Computed values

Compound, Symmetry, System, Method, Remark, Result
monoclinic Pt₅B₂ (312), C2/c, -, r2SCAN+rVV10, -, surface energy 1.95 J/m²
monoclinic Co₂Al₉ (101), P2₁/c, non-spin-polarized, r²SCAN, -, surface energy 1.50 J/m²
monoclinic BiAuO₂ (001), P2₁/m, -, r²SCAN, -, adsorption energy of H2O -0.44 eV
BaSr8Hg7S16, P-1, -, HSEsol, -, volume 26.8 Å³ per atom
rhombohedral Ca₃SeO₆, R-3, -, r²SCAN, -, formation energy -2.35 eV per atom
trigonal Li₂Ca₃Zn₂P₄, P-3m1, -, r2SCAN+rVV10, -, volume 18.9 Å³ per atom
monoclinic Ba₂Ti₃Ta₄O₁₈, P2₁/c, -, HSE06, -, calculated band gap 4.56 eV
SmCoGa4, Cmcm, (010) surface, r²SCAN, "on (010), C next to Sm, H to Ga and Sm", barrier to splitting gaseous CH4 in r2SCAN 0.987 eV; barrier to splitting adsorbed CH4 in r2SCAN 1.21 eV; transition-state energy for splitting CH4 in r2SCAN 0.99 eV; energy of CH4's fragments side by side in r2SCAN 0.42 eV
monoclinic K₂Sn₂Se₅, C2/c, -, r²SCAN, -, volume 30.6 Å³ per atom
monoclinic Nb6C5, C2/m, -, r2SCAN+rVV10, -, formation energy -0.72 eV per atom
monoclinic Zn₁₆Ti₇GeO₃₂, C2/m, -, r2SCANh, -, calculated band gap with spin-orbit coupling 2.90 eV; density 5.46 g/cm³; energy above competing phases 32 meV/atom
tetragonal Y₅Sb₄S, I4/m, -, r²SCAN, 100% if the elements aren't told apart, share of the equilibrium shape on its main form of face 66 %